Crystal; Space group; Functional; Remark; Calculated E_gap [eV]; observed
CaMg2Cu4; #140; r2SCAN; -; 0.00; -
YbNi2As2; #139; HSE06; -; 0.00; -
Tl2NpBr2Cl4; C2/m; HSE06; -; 3.27; -
CoGeTe; #61; HSE06; -; 0.79; band gap 0.6 eV (orthorhombic, approximate)
Ba7Ag2Au2; #44; r2SCAN; -; 0.00; -
KPbAsF6; P3; HSE06; -; 5.95; -
TaGe2; #129; r2SCAN; -; 0.00; TaGe2 (C40, P6222): band gap 0 eV (a metal, no gap)
Ba4BiAs2; #122; HSE06; -; 0.00; -
Ti3Ta2Co2; #12; r2SCAN; -; 0.00; -
CsSmMgTe3; #63; HSE06; 4f levels left out; 2.30; -
Fr3UBr6; #14; r²SCAN+U; -; 2.28; -
IrGe2; C2/m; r2SCAN; -; 0.00; -
KY(SO4)2; R-3; HSE06; -; 7.69; -
Rb6Au2OBr2; #12; r²SCAN+rVV10; -; 1.52; -
NbCo5; #65; r2SCAN; -; 0.00; -
Cs3VF8; P63mc; HSE06; -; 1.69; -
Na4NdPu3S8; #166; HSE06; 4f levels left out; 2.31; -
SmH2I; R-3m; HSE06; 4f levels left out; 2.32; -
La2PdSn2; #12; HSE06; -; 0.00; -
NaLiMgCl4; #74; HSE06; -; 6.54; -
NaMnBr5; #2; HSE06; -; 0.48; -
Cs2PdCl6; Fm-3m; HSE06; -; 2.48; -
BaHg2(BO3)2; #2; HSE06; -; 2.77; -
Li2MgPd3O8; R-3m; HSE06; -; 2.91; -
CaZrAs2; R3m; HSE06; -; 0.00; -
TlAlF4; #15; GW (G0W0@r²SCAN); -; 7.58; -
RbCrSnCl6; P312; HSE06; -; 2.74; -
C9H10Cl2N2; #2; HSE06; -; 3.23; -
Rb3Sb2Br9; #164; HSE06; -; 2.33; optical gap 2.48 eV
Al2O3; C2/c; r2SCAN; -; 5.76; Al2O3 (phase not stated): band gap 8.7 eV
Ag2Pb2NpO6; C2/m; HSE06; -; 2.95; -
Lu2Nb2O7; #227; HSE06; -; 1.12; -